When Br4Cl2Cs2Se [I4/mmm, #139] is calculated with WC (remark: doubtful), the hole mass (harmonic mean over directions) is 1.214 m_e.
When CsLuTe2 [P6_3/mmc, #194] is calculated with BEEF-vdW, the hole mass (harmonic mean over directions) is 0.414 m_e.
We ran DFT (r2SCAN) on Ba4BiOP [I4mm, #107] and found that its hole mass (harmonic mean over directions) is 0.320 m_e.
We ran HSE06+D3 on beta-oxygen (O) (remark: doubtful) and found that its hole mass (harmonic mean over directions) is 4.867 m_e.
When LiHg2GaSe4 [I-4] is calculated with vdW-DF3-opt2, the hole mass (harmonic mean over directions) is 0.201 m_e.
We ran DFT (LDA) on AgCl6CoRb2 [P-3m1, #164] and found that its hole mass (harmonic mean over directions) is 2.652 m_e, its shear modulus (Hill average) is 9.13 GPa, its Young's modulus (Hill average) is 23.75 GPa, its elastic constant C11 is 47.35 GPa and its elastic constant C12 is 16.27 GPa.
When CdGa4P4Se [R3m] is calculated with DFT (r2SCAN), the hole mass (harmonic mean over directions) is 0.260 m_e.
When BeCdHgSe3 [P3m1, #156] is calculated with mTASK, the hole mass (harmonic mean over directions) is 0.350 m_e.
When Mg2O12Pd2SeTe [C2, #5] is calculated with hybrid DFT (HSE06) (remark: doubtful), the hole mass (harmonic mean over directions) is 2.540 m_e.
When Cl5Rb2Tl [I4mm, #107] is calculated with DFT (PBEsol) (remark: doubtful), the hole mass (harmonic mean over directions) is 1.679 m_e.
When AsAu2Rb [Cmcm, #63] is calculated with DFT (LDA), the hole mass (harmonic mean over directions) is 0.512 m_e.
We ran DFT (r2SCAN) on Br5Cs2Ni [P4/mmm, #123] (remark: doubtful) and found that its hole mass (harmonic mean over directions) is 1.240 m_e.
We ran WC on rhombohedral lanthanum gallate [R-3c, #167] and found that its hole mass (harmonic mean over directions) is 1.302 m_e.
When lithium zinc silicate (Li2ZnSiO4) [C2/m, #12] is calculated with DFT (PBEsol), the hole mass (harmonic mean over directions) is 1.270 m_e.
When α-BaO8P2Zr is calculated with DFT (LDA), the hole mass (harmonic mean over directions) is 2.391 m_e.
When AlSr2NbO6 [P4/mmm] is calculated with mBJ, the hole mass (harmonic mean over directions) is 1.458 m_e.